{"formula": "RuSi2", "sg": "Fm-3m, cubic", "xc": "PET-OMat-S (machine-learned potential)", "remark": "doubtful: the cell is unstable against strain in DFT", "Voigt–Reuss–Hill shear modulus [GPa]": 43.79, "aggregate Young's modulus Y (VRH) [GPa]": 120.9, "C11 [GPa]": 214.8, "C12 [GPa]": 145.2, "C44 [GPa]": 51.10}
{"formula": "CoRu3Si4", "sg": "Pm, monoclinic", "case": "ε_[100] = -1.5%, uniaxial", "xc": "DFT (PBE)", "a-axis lattice constant [Å]": 5.600, "b lattice parameter [Å]": 2.977, "unit cell dimension c [Å]": 6.317, "crystallographic density Dx [g/cm³]": 7.482, "average distance from each atom to its closest neighbor [Å]": 2.390, "smallest first-neighbour distance of cobalt [Å]": 2.345}
{"formula": "TiAl", "sg": "R-3m, rhombohedral", "xc": "DFT (PBE)", "ΔHf [eV per atom]": -0.19, "measured": "TiAl (L10 (γ), P4/mmm): formation enthalpy = -75.3 kJ/mol (298 K)"}
{"formula": "MoCo2", "sg": "Fd-3m", "case": "+1.5% uniaxial strain along [001], other dimensions held", "xc": "MACE-MPA-0 (machine-learned potential)", "strain energy Es [meV/atom]": 2.567, "uniaxial stress (tension positive) [GPa]": 4.510}
{"formula": "InGaSSe", "sg": "P-6m2, hexagonal", "case": "ε_[0001] = -3%, uniaxial", "xc": "PBE+D3(BJ)", "mean transverse strain ε_trans [%]": 0.431}
{"formula": "SrAgSBr", "sg": "P4/nmm", "xc": "DFT (PBEsol)", "average electron effective mass [m_0]": 0.33}
{"formula": "RbIF2", "sg": "R-3m, rhombohedral", "xc": "SevenNet-0 (machine-learned potential)", "volume [A^3/atom]": 25.6}
{"formula": "InGaAlN3", "sg": "P3m1, trigonal", "case": "-1.5% isotropic strain within the (0001) plane", "xc": "DFT (PBEsol)", "a-axis lattice constant [Å]": 3.217, "unit cell dimension c [Å]": 16.22, "crystallographic density Dx [g/cm³]": 5.793, "average distance from each atom to its closest neighbor [Å]": 1.939, "smallest first-neighbour distance of gallium [Å]": 1.916, "longest center-to-vertex distance in the Ga coordination polyhedron [Å]": 1.969}
{"formula": "Pb2SnTiO6", "sg": "Amm2, orthorhombic", "xc": "DFT (PBE)", "crystallographic density Dx [g/cm³]": 8.091, "average distance from each atom to its closest neighbor [Å]": 2.051, "a-axis lattice constant [Å]": 3.999, "b lattice parameter [Å]": 7.999, "unit cell dimension c [Å]": 8.687, "average of the 5 shortest interatomic distances from the Sn site [Å]": 2.057}
{"formula": "YAlPAs", "sg": "R3m, rhombohedral", "xc": "DFT (PBEsol)", "average electron effective mass [m_0]": 0.57}
{"formula": "SnTiSSe3", "sg": "P3m1, trigonal", "xc": "r²SCAN+D3(BJ)", "remark": "doubtful: the gap is so narrow that the bands may be crossed or inverted", "theoretical Eg [eV]": 0.08}
{"formula": "PbSnO2", "sg": "Cmc21, orthorhombic", "xc": "DFT-LDA", "directional harmonic mean hole mass ⟨1/mh*⟩⁻¹ [m_0]": 1.337}
{"formula": "GeO2", "sg": "Cc, monoclinic", "case": "+1.5% isotropic strain within the (001) plane", "xc": "DFT (PBE)", "longest center-to-vertex distance in the Ge coordination polyhedron [Å]": 1.775, "strain perpendicular to the (001) plane [%]": -0.602}
{"formula": "ordered Ga0.5Al0.5N", "sg": "P3m1, trigonal", "xc": "HSE06 hybrid DFT", "theoretical minimum vertical band gap [eV]": 3.720}
{"formula": "Co2Ag2Al3", "sg": "Cm", "case": "+2% uniaxial strain along [001]", "xc": "LDA (VWN)", "density of electronic states g(E) within roughly 0.2 eV on either side of the Fermi level [states/eV per atom]": 0.496}
{"formula": "CaZnGeSe3", "sg": "P-6, hexagonal", "xc": "PET-OMat-S (machine-learned potential)", "ΔHf [eV per atom]": -0.61}